Simulation summary

(0001) LaF₃, ligand transfer F* + BBr3 → Br* + BFBr2, which hands Br to a top La atom (originally bonded to 9 F), 1.33 nm² cell | RPBE//r2SCAN+rVV10 (remark: not checked against measurements) | lowest bound-state energy found, referenced to the separated reactants: -0.77 eV | reaction energy from the deepest bound state found to the separated products: 0.19 eV